[r2SCAN] Bi2SbSe3 [P-3m1]: compression modulus = 24 GPa
[r2SCAN] Cd4ZnS5 [R3m]: energy of the next band above the CBM at the same k-point, relative to the CBM = 1.23 eV, closest approach in energy of the top valence band to the next lower band around the VBM = 0.00 eV, smallest principal effective mass of holes = 0.76 m_e, largest principal effective mass of holes = 3.44 m_e, splitting between the spin-up and spin-down valence band maxima = 0.00 eV, energy separation to the next band at the valence band maximum = 0.00 eV
[RPBE] hexagonal IrAl3 [P6_3/mmc], (10-10) surface plane: DFT-RPBE adsorption energy Ead of molecularly adsorbed H2O = -0.43 eV
[HSE06] Mg3BiSb [P3m1]: calculated direct band gap = 1.03 eV, calculated electronic band gap Eg with SOC included = 0.00 eV
[r2SCAN] Y4Ti3GeO14 [R-3m], (10-17) surface: γ_surf = 1.37 J/m2
[r2SCAN+rVV10] Tl2ErCl5 [Pnma], (001) surface: γ_surf = 0.29 J/m2
[r2SCAN] rhombohedral Ag3BiSe3 [R3c], temperature: 300, doping: 20: calculated bandgap including spin-orbit coupling (negative if the bands overlap) = 0.33 eV
[r2SCAN] hexagonal ScZrSn [P6_3/mmc] (remark: the magnetic order is undecided): largest local moment = 0.29 Bohr magnetons, saturation magnetisation μ_0M_s = 0.11 T, abs(P(EF)) = 28 %, energy change from FM to the most stable non-FM ordering = 1 meV per magnetic atom
[r2SCAN] orthorhombic Ba5Rh14B10 [Fmmm], (0 1 2) surface plane: γ_surf = 1.10 J/m2
[r2SCAN] MnGeO3 ilmenite, (0001) surface plane: γ_surf = 0.79 J/m2
[r2SCAN] tetragonal ZnZr8N4 [I4/m], dilute solid solution of gold: gold heat of solution = -1.39 eV, ΔH_sol(Au) at saturation = -0.01 eV, Au-induced volume change per dopant atom = -1.3 Å^3
[PBEsol] orthorhombic Y3Au [Pnma]: D_calc = 7.02 g/cm³, energy above the convex hull of competing phases = 26 meV atom⁻¹, density of states at the Fermi level = 0.87 per eV per atom
[r2SCAN+rVV10, against HSE06's band edges] orthorhombic Nd3NSe3 [Pnma], As_Se center (remark: 4f levels left out): depth of the deepest CTL from the closest band edge = 0.54 eV, EC − ED = 1.32 eV, EA − EV of the dopant = 0.54 eV
[r2SCAN+rVV10] tetragonal ZrHg [P4/mmm], (2 1 1) surface plane: γ_surf = 1.68 J/m2
[RPA, on RPBE's structures] cubic Pd6PtCu [Fm-3m], (1 1 1) surface plane: H adsorption energy (RPA) = -0.53 eV, RPA adsorption energy of CO = -1.46 eV, RPA adsorption energy of H relative to that of CO = 0.92 eV
[the study of doping limits (r2SCAN+rVV10, against HSE06's band edges)] tetragonal KAlTe2 [I4/mcm]: n-type dopability limit below the conduction-band minimum (CBM) = 0.40 eV
[r2SCANh] triclinic HgZn8Fe3(PO4)8 [P-1] (remark: the magnetic order is undecided): largest local moment = 3.55 Bohr magnetons, saturation magnetisation μ_0M_s = 0.22 T
[r2SCAN] WC-type CrC [P-6m2]: D_calc = 6.49 g/cm³, energy above the convex hull of competing phases = 89 meV atom⁻¹, cohesive energy per atom = 5.47 eV/atom, density of states at the Fermi level = 0.30 per eV per atom
[r2SCAN] GaGeO3 [P-31m]: formation energy per atom = -1.82 eV/atom
[HSE06] Ir8As23P [Pm]: calculated band gap = 0.76 eV
[r2SCAN] Hf3TaN [Pm-3m], (100) surface: γ_surf = 1.99 J/m2
[r2SCAN] orthorhombic AgPtAsS2 [Cmc2_1], neutral v_S center: vacancy-induced change in total magnetic moment = 0.00 Bohr magnetons
[r2SCAN+rVV10] monoclinic Ta2VSe2S4 [Cm]: formation energy per atom = -1.09 eV/atom
[r2SCAN] cubic Sr4Bi3 [I-43d], (1 0 0) surface plane: γ_surf = 0.48 J/m2